Simulation summary

With r2SCAN meta-GGA, we obtain for Zr3Ga5 (#63) an energy of the highest-frequency phonon mode of 32 meV.
With r2SCAN meta-GGA, we obtain for Pd5InS (P4/mmm) an energy of the highest-frequency phonon mode of 34 meV.
With r2SCAN meta-GGA, we obtain for monoclinic Pt3Si an energy of the highest-frequency phonon mode of 51 meV.
With r2SCAN meta-GGA, we obtain for YAg2 (#139) an energy of the highest-frequency phonon mode of 22 meV.
With r2SCAN meta-GGA, we obtain for YPd2Ge2 (#139) an energy of the highest-frequency phonon mode of 33 meV.
With r2SCAN meta-GGA, we obtain for IrAl3 (P63/mmc) an energy of the highest-frequency phonon mode of 57 meV.
Calculations on Hf3In (#221) with PBEsol + SOC yield an energy of the highest-frequency phonon mode of 20 meV.
Calculations on CrP2 (#12) with r2SCAN meta-GGA yield an energy of the highest-frequency phonon mode of 65 meV.
Calculations on Ho2RhSi3 (#194) with r2SCAN meta-GGA yield an energy of the highest-frequency phonon mode of 58 meV.
Calculations on CsCl-type IrAl with PBEsol + SOC yield an energy of the highest-frequency phonon mode of 54 meV.
With r2SCAN meta-GGA, we obtain for BaRh2Sn2 (#139) an energy of the highest-frequency phonon mode of 27 meV.
With r2SCAN meta-GGA, we obtain for Heusler ScPd2Al (#225) an energy of the highest-frequency phonon mode of 38 meV.